Simulation summary

IrPt (space group P-3m1), 2 + 2 superlattice by WC -> near-Fermi-level density of states (DOS, window half-width ≈ 0.4 eV) 1.352 states/eV per atom
V2Ni (space group Fm-3m) by DFT (PBE) -> near-Fermi-level density of states (DOS, window half-width ≈ 0.4 eV) 1.716 states/eV per atom
Al2YGe2 (space group P-3m1) by SCAN -> near-Fermi-level density of states (DOS, window half-width ≈ 0.4 eV) 0.278 states/eV per atom
HfSTe (space group P3m1) by PBE+D3(BJ) -> near-Fermi-level density of states (DOS, window half-width ≈ 0.4 eV) 0.222 states/eV per atom